We ran PBE+D3(BJ) on Ti2VMoS8 (titanium vanadium molybdenum sulfide) (No. 156) and found that its density of states N(E) averaged over approximately EF ± 0.4 eV is 0.302 states/eV per atom, its spin polarization P close to the Fermi level is -7.06 % and its maximum atom-resolved spin moment is 0.751 μB.